At the PBEsol on HSE06 geometries level, an N vacancy (charge -1; 1.6 Å into the amorphous Si4O5N2 from the interface; nearest its centre are Si at 1.0 Å, Si at 1.5 Å and Si at 2.1 Å) in a stack of Si4O5N2 on Si(001) (remark: atoms' shifts narrowly missed their lab check; one small model of the interface) shows an initial-state O 1s binding-energy shift caused by the defect (one atom 3.3 Å from the defect's centre) of -0.61 eV, an initial-state Si 2p binding-energy shift caused by the defect (one atom 3.6 Å from the defect's centre) of -0.84 eV and an initial-state N 1s binding-energy shift caused by the defect (one atom 3.7 Å from the defect's centre) of -3.26 eV.